At the HSE06 hybrid DFT level, C on O's site in a stack of amorphous HfO2 between TaN(001) electrodes (2.1 Å from the electrode's outer plane at interface 1, at a site bonded to 3 Hf + 1 Ta, 8.0×10¹³ per cm²) (remark: one site in one model) shows a number of electrons donated to the metal gate by the defect, Bader partitioning of 0.05 and an atoms-in-molecules (AIM) net charge on the carbon atom of -1.90 e.

At the HSE06 hybrid DFT level, Ti_Hf in the TiN(001)/m-HfO2(010)/TiN(001) stack with 7.5 excess O per nm² (2.9 Å off the electrode's outermost plane at interface 1, site: 7 O, 9.4×10¹³ per cm²) (remark: one site in one model) shows a number of electrons donated to the metal gate by the defect, Bader partitioning of 0.00 and an atoms-in-molecules (AIM) net charge on the titanium atom of 2.40 e.